Computed values

## monoclinic hafnium oxide in P2₁/c, monoclinic, sulfur on the oxygen site (S_O), charge +3, spin 1/2, on the O site with 3 Hf at a mean 2.08 Å, about C1 symmetry, nucleus: Hf with 7 O at 2.02 to 2.24 Å and 1 S at 3.23 Å, 3.23 Å from the atom with the most spin
DD-PBE0 on HSE06 geometries results
remark: this charge is never the stable one; the isotropic part lacks core polarization
isotropic ¹⁷⁷Hf hyperfine coupling a: 7.78 MHz
axial ¹⁷⁷Hf hyperfine coupling b (A∥ = a + 2b): 1.05 MHz